First-principles data

[r2SCAN+rVV10] clean tungsten (110) surface, reaction [C6H5N]H* + Al(iBu)3 → [C6H5N]Al(iBu)2* + isobutane (Al(iBu)3 = triisobutylaluminium) at a full inhibitor layer of aniline (bound by aniline → C6H6N* + ½ H2; 2.7 per nm²), 1.48 nm² cell: Bader partial charge on the reacting N atom in the transition-state structure = -1.47 e, Bader partial charge on the reacting H atom in the transition-state structure = 0.29 e, Bader partial charge on the reacting Al atom in the transition-state structure = 2.38 e, Bader partial charge on the reacting C atom in the transition-state structure = -0.52 e
[r2SCAN+rVV10] bare TiN(100), reaction [C6H6N]* + Mo(CO)6 → [C6H6N]Mo(CO)5* + CO at a full inhibitor layer of aniline (bound by aniline → C6H6N* + ½ H2; 4.5 per nm²), less one molecule per cell,, 1.78 nm² cell: Bader partial charge on the reacting N atom in the transition-state structure = -1.26 e, Bader partial charge on the reacting Mo atom in the transition-state structure = 1.48 e, Bader partial charge on the reacting C atom in the transition-state structure = 1.10 e
[r2SCAN+rVV10] a-Si3N4 with 4.3 NH2/nm² and 4.3 NH/nm², reaction N-H* + MoCp2H2 → N-MoH(C5H5)2* + H2 (MoCp2H2 = bis(cyclopentadienyl)dihydridomolybdenum) at a full inhibitor layer of acetic acid (bound by AcOH + NH2* → C2H3O2* + NH3; 4.3 per nm²), 1.16 nm² cell (remark: a spectator ligand has slipped on or left its metal; an unconfirmed saddle; one patch of a glass that a learned potential made; the slab has a lower form): Bader partial charge on the reacting N atom in the transition-state structure = -2.07 e, Bader partial charge on the reacting Mo atom in the transition-state structure = 1.53 e
[r2SCAN+rVV10] amorphous HfO2 bearing 6.7 fluorine atoms per square nanometer, reaction [C6H6N]H* + Ru(EtCp)2 → [C6H6N]Ru(EtCp)* + EtCpH (Ru(EtCp)2 = bis(ethylcyclopentadienyl)ruthenium) at a full inhibitor layer of aniline (bound by aniline → aniline*; 3.3 per nm²), 1.19 nm² cell (remark: a spectator ligand has slipped on or left its metal; one patch of a glass that a learned potential made; the slab has a lower form): Bader partial charge on the reacting N atom in the transition-state structure = -1.14 e, Bader partial charge on the reacting H atom in the transition-state structure = 0.10 e, Bader partial charge on the reacting Ru atom in the transition-state structure = 0.75 e, Bader partial charge on the reacting C atom in the transition-state structure = -0.08 e
[r2SCAN+rVV10] bare noncrystalline Al2O3, reaction [C6H5N]H* + Ru(EtCp)2 → [C6H5N]Ru(EtCp)* + EtCpH (Ru(EtCp)2 = bis(ethylcyclopentadienyl)ruthenium) at a full inhibitor layer of aniline (bound by aniline → C6H6N* + H*; 2.7 per nm²), less one molecule per cell,, 1.11 nm² cell (remark: one patch of a glass that a learned potential made): Bader partial charge on the reacting N atom in the transition-state structure = -1.49 e, Bader partial charge on the reacting H atom in the transition-state structure = 0.30 e, Bader partial charge on the reacting Ru atom in the transition-state structure = 0.78 e, Bader partial charge on the reacting C atom in the transition-state structure = -0.18 e
[r2SCAN+rVV10] bare Rh(111), reaction [C6H5N]H* + Ru(EtCp)2 → [C6H5N]Ru(EtCp)* + EtCpH (Ru(EtCp)2 = bis(ethylcyclopentadienyl)ruthenium) at a full inhibitor layer of aniline (bound by aniline → C6H6N* + ½ H2; 3.0 per nm²), 0.99 nm² cell (remark: r2SCAN+rVV10's magnetism here may be an artefact): Bader partial charge on the reacting N atom in the transition-state structure = -1.25 e, Bader partial charge on the reacting H atom in the transition-state structure = 0.24 e, Bader partial charge on the reacting Ru atom in the transition-state structure = 0.84 e, Bader partial charge on the reacting C atom in the transition-state structure = -0.11 e
[r2SCAN+rVV10] w-CoO(0001) with a bridging OH density of 5.7 × 10¹⁴ cm⁻² (Co native oxide model), reaction [C6H5N]H* + MoO2Cl2 → [C6H5N]MoOCl2(OH)* at a full inhibitor layer of aniline (bound by aniline + OH* → C6H6N* + H2O; 3.6 per nm²), 1.40 nm² cell (remark: an unconfirmed saddle; its electronic state is in doubt): Bader partial charge on the reacting N atom in the transition-state structure = -1.32 e, Bader partial charge on the reacting H atom in the transition-state structure = 0.55 e, Bader partial charge on the reacting Mo atom in the transition-state structure = 2.21 e, Bader partial charge on the reacting O atom in the transition-state structure = -1.24 e
[r2SCAN+rVV10] distorted cubic TaN(100), bare, reaction Ru(chd)(CO)3 → RuC9H8O3* (in which its C bonds to the surface's N; Ru(chd)(CO)3 = tricarbonyl(1,3-cyclohexadiene)ruthenium), 1.54 nm² cell (remark: a structure isn't fully relaxed; the ideal slab's distortion is peculiar to this cell): Bader partial charge on the reacting N atom in the transition-state structure = -1.35 e
[r2SCAN+rVV10] amorphous SiO2 surface with an OH density of 4.1 nm⁻², reaction [C4H12NSi]* + RuCpEt(CO)2 → [C4H12NSi]Ru(C5H5)Et(CO)* + CO (RuCpEt(CO)2 = dicarbonyl(cyclopentadienyl)(ethyl)ruthenium) at a full inhibitor layer of bis(dimethylamino)dimethylsilane (bound by SiMe2(NMe2)2 + H* → SiC4H12N* + C2H7N; 2.1 per nm²), less one molecule per cell,, 1.45 nm² cell (remark: an unconfirmed saddle; one patch of a glass that a learned potential made; the reference layer relaxed to a lower form; the slab has a lower form): Bader partial charge on the reacting N atom in the transition-state structure = -1.49 e, Bader partial charge on the reacting Ru atom in the transition-state structure = 0.79 e, Bader partial charge on the reacting C atom in the transition-state structure = 1.12 e
[r2SCAN+rVV10] clean ruthenium (10-10) surface, reaction [C6H5N]H* + MoO2Cl2 → [C6H5N]MoOCl2(OH)* at a full inhibitor layer of aniline (bound by aniline → C6H6N* + ½ H2; 3.3 per nm²), 0.92 nm² cell (remark: an unconfirmed saddle; its electronic state is in doubt; r2SCAN+rVV10's magnetism here may be an artefact): Bader partial charge on the reacting N atom in the transition-state structure = -1.32 e, Bader partial charge on the reacting H atom in the transition-state structure = 0.52 e, Bader partial charge on the reacting Mo atom in the transition-state structure = 2.25 e, Bader partial charge on the reacting O atom in the transition-state structure = -1.14 e